amorphous In-Ga oxide (In:Ga = 1:1), In atom (bonded to 5 O; 3.52 Å from the defect) at an O vacancy (charge +2; the missing O was bonded to 1 In and 3 Ga; nearest metals In at 2.0 Å, Ga at 2.3 Å, Ga at 2.5 Å, Ga at 2.6 Å and Ga at 2.9 Å)
functional: LAK on r2SCAN geometries
remark: such values missed their lab check, which had only other elements; a learned potential made the glass
¹¹⁵In NMR quadrupolar coupling parameter C_Q: -259 MHz

InGaZnO4 in the amorphous state, In atom (bonded to 5 O; to 6 O without the defect; 2.37 Å from the defect) at an O vacancy holding one H (charge -1; as H on metal; the missing O was bonded to 2 Ga and 1 Zn; nearest metals In at 2.0 Å, In at 2.1 Å, In at 2.4 Å, Ga at 2.8 Å and Ga at 3.5 Å)
functional: r²SCAN
remark: such values missed their lab check, which had only other elements; a learned potential made the glass; it may ionize in a larger cell; metals trap two of the electrons, and in HSE06 such forms are almost never as stable as charge +1
¹¹⁵In NMR quadrupolar coupling parameter C_Q: -346 MHz
asymmetry parameter of the nuclear quadrupole interaction: 0.29

non-crystalline In–Ga–Zn oxide with [In]:[Ga]:[Zn] = 4:1:1, In atom (bonded to 6 O; 3.81 Å from the defect) at interstitial H (charge -1; as a hydroxyl; nearest metals Zn at 2.3 Å, Ga at 2.5 Å, In at 2.5 Å, Zn at 2.7 Å and Ga at 2.8 Å)
functional: r²SCAN
remark: such values missed their lab check, which had only other elements; a learned potential made the glass; it may ionize in a larger cell; metals trap two of the electrons, and in HSE06 such forms are almost never as stable as charge +1
¹¹⁵In NMR quadrupolar coupling parameter C_Q: -175 MHz
asymmetry parameter of the nuclear quadrupole interaction: 0.07

In2O3 in the amorphous state, In atom (neighbours O at 2.08, 2.11, 2.14, 2.16 and 2.24 Å; nearest metal In at 3.27 Å; 2.74 Å from the defect) at interstitial H (charge +1; as a hydroxyl; nearest metals In at 2.7 Å, In at 2.7 Å, In at 2.7 Å, In at 2.8 Å and In at 2.9 Å)
functional: LAK on r2SCAN geometries
remark: such values missed their lab check, which had only other elements; a learned potential made the glass
¹¹⁵In NMR quadrupolar coupling parameter C_Q: 80 MHz
asymmetry parameter of the nuclear quadrupole interaction: 0.61

amorphous In-Ga-Zn oxide (In:Ga:Zn = 1:2:1), In atom (bonded to 6 O; to 5 O without the defect; 3.87 Å from the defect) at an O vacancy (charge +2; the missing O was bonded to 2 In and 1 Ga; nearest metals Ga at 2.0 Å, In at 2.0 Å, In at 2.9 Å, In at 3.4 Å and Ga at 3.5 Å)
functional: HSE06 on r2SCAN geometries
remark: such values missed their lab check, which had only other elements; a learned potential made the glass; includes a lasting rearrangement of the glass
¹¹⁵In NMR quadrupolar coupling parameter C_Q: 211 MHz

non-crystalline In–Ga–Zn oxide with [In]:[Ga]:[Zn] = 10:1:1, In atom (bonded to 4 O; 2.94 Å from the defect) at interstitial H (charge +1; as a hydroxyl; nearest metals In at 2.5 Å, In at 2.7 Å, Zn at 2.7 Å, In at 2.9 Å and In at 3.1 Å)
functional: HSE06 on r2SCAN geometries
remark: such values missed their lab check, which had only other elements; a learned potential made the glass
¹¹⁵In NMR quadrupolar coupling parameter C_Q: -75 MHz

amorphous In-Ga-Zn oxide (In:Ga:Zn = 2:2:1), In atom (bonded to 5 O; 3.29 Å from the defect) at interstitial H (charge +1; as a hydroxyl; nearest metals Zn at 2.5 Å, Zn at 2.7 Å, Ga at 2.8 Å, In at 2.8 Å and In at 2.9 Å)
functional: r²SCAN
remark: such values missed their lab check, which had only other elements; a learned potential made the glass
¹¹⁵In NMR quadrupolar coupling parameter C_Q: 148 MHz
asymmetry parameter of the nuclear quadrupole interaction: 0.55

non-crystalline In–Ga–Zn oxide with [In]:[Ga]:[Zn] = 4:2:3, In atom (bonded to 5 O; to 4 O without the defect; 3.15 Å from the defect) at interstitial H (charge -1; as H on metal; nearest metals In at 1.8 Å, In at 2.2 Å, Zn at 2.4 Å, In at 2.5 Å and In at 3.1 Å)
functional: HSE06 on r2SCAN geometries
remark: such values missed their lab check, which had only other elements; a learned potential made the glass; usually not the lowest form at this charge
¹¹⁵In NMR quadrupolar coupling parameter C_Q: -259 MHz

amorphous oxide of In and Ga in the atomic ratio 2:1, In atom (neighbours O at 2.09, 2.13, 2.15 and 2.15 Å; H at 1.83 Å; nearest metal Ga at 3.25 Å; 1.83 Å from the defect) at an O vacancy holding one H (charge +1; as H on metal; the missing O was bonded to 2 In and 1 Ga; nearest metals Ga at 1.9 Å, In at 2.0 Å, In at 2.1 Å, Ga at 3.4 Å and In at 3.6 Å)
functional: r²SCAN
remark: such values missed their lab check, which had only other elements; a learned potential made the glass
¹¹⁵In NMR quadrupolar coupling parameter C_Q: 291 MHz
asymmetry parameter of the nuclear quadrupole interaction: 0.12

non-crystalline In–Ga–Zn oxide with [In]:[Ga]:[Zn] = 3:1:2, In atom (bonded to 5 O at 2.06 to 2.23 Å), defect-free, melt-quenched sample 3
functional: HSE06 on r2SCAN geometries
remark: such values missed their lab check, which had only other elements; a learned potential made the glass
¹¹⁵In NMR quadrupolar coupling parameter C_Q: 202 MHz

non-crystalline In–Ga–Zn oxide with [In]:[Ga]:[Zn] = 5:1:3, In atom (bonded to 5 O; 3.27 Å from the defect) at interstitial H (charge +1; as a hydroxyl; nearest metals Zn at 2.6 Å, In at 2.8 Å, Zn at 2.8 Å, In at 2.9 Å and Ga at 3.0 Å)
functional: r²SCAN
remark: such values missed their lab check, which had only other elements; a learned potential made the glass; includes a lasting rearrangement of the glass
¹¹⁵In NMR quadrupolar coupling parameter C_Q: -149 MHz
asymmetry parameter of the nuclear quadrupole interaction: 0.84

amorphous oxide of In and Ga in the atomic ratio 1:2, In atom (bonded to 6 O at 2.12 to 2.28 Å), defect-free, melt-quenched sample 1
functional: r²SCAN
remark: such values missed their lab check, which had only other elements; a learned potential made the glass
¹¹⁵In NMR quadrupolar coupling parameter C_Q: 156 MHz
asymmetry parameter of the nuclear quadrupole interaction: 0.50

amorphous oxide of In and Zn in the atomic ratio 2:1, In atom (bonded to 4 O and 1 H; to 5 O without the defect; 2.14 Å from the defect) at an O vacancy holding two H (charge +2; as one H on metal and a hydroxyl; the missing O was bonded to 4 In; nearest metals In at 2.1 Å, In at 2.2 Å, In at 2.7 Å, In at 3.1 Å and In at 3.5 Å)
functional: HSE06 on r2SCAN geometries
remark: such values missed their lab check, which had only other elements; a learned potential made the glass
¹¹⁵In NMR quadrupolar coupling parameter C_Q: -178 MHz

amorphous oxide of In and Ga in the atomic ratio 3:1, In atom (bonded to 5 O; to 6 O without the defect; 2.64 Å from the defect) at interstitial H (charge -1; as a hydroxyl; nearest metals In at 2.6 Å, In at 2.6 Å, In at 2.7 Å, Ga at 2.8 Å and Ga at 2.9 Å)
functional: LAK on r2SCAN geometries
remark: such values missed their lab check, which had only other elements; a learned potential made the glass; it may ionize in a larger cell; metals trap two of the electrons, and in HSE06 such forms are almost never as stable as charge +1
¹¹⁵In NMR quadrupolar coupling parameter C_Q: 120 MHz

non-crystalline In–Ga–Zn oxide with [In]:[Ga]:[Zn] = 3:2:1, In atom (bonded to 6 O at 2.17 to 2.29 Å), defect-free, melt-quenched sample 1
functional: HSE06 on r2SCAN geometries
remark: such values missed their lab check, which had only other elements; a learned potential made the glass; the sign means little, as η is near 1
¹¹⁵In NMR quadrupolar coupling parameter C_Q: 86 MHz

non-crystalline In–Ga–Zn oxide with [In]:[Ga]:[Zn] = 2:1:2, In atom (bonded to 5 O; 3.68 Å from the defect) at an O vacancy (charge 0; the missing O was bonded to 1 In, 1 Ga and 1 Zn; nearest metals Ga at 1.6 Å, Zn at 1.6 Å, In at 2.0 Å, In at 3.5 Å and Ga at 3.6 Å)
functional: HSE06 on r2SCAN geometries
remark: such values missed their lab check, which had only other elements; a learned potential made the glass
¹¹⁵In NMR quadrupolar coupling parameter C_Q: -173 MHz